Crystal  Space group  Method  Result
SrMg  Cmcm  r²SCAN  nearest neighbours (Mg–Mg) 3.19 Å; nearest neighbours (Sr–Mg) 3.63 Å
rhombohedral Rb4Sm3PuS8  R-3m  r2SCAN+rVV10  nearest neighbours (Pu–S) 2.82 Å; nearest neighbours (Sm–S) 2.82 Å; nearest neighbours (Rb–S) 3.32 Å
tetragonal Ni2RhInB  P4/mmm  r²SCAN  nearest neighbours (Ni–B) 1.96 Å; nearest neighbours (Rh–B) 2.03 Å; nearest neighbours (Rh–In) 2.77 Å
triclinic Cr4O7  P-1  r2SCAN+U  nearest neighbours (Cr–O) 1.86 Å